DFT results

ordered Cd$_{0.25}$Hg$_{0.75}$Te [Amm2] by LDA => calculated HOMO-LUMO gap 0.000 eV